First-principles data

r2SCAN+rVV10 gives the etch step (*Si)2SiBr2 + HBr(g) → (*Si)SiBr3 + *SiH (HBr breaking the Si-Si back bond; once the site has reacted with 1 HBr) on Si(111) with a full layer of Br, one on each top Si atom (1.15 nm² cell) (remark: includes the strain of a crowded layer; other bonds change too) a zero-point vibrational energy correction to the reaction energy, separated reactants to product of 0.05 eV.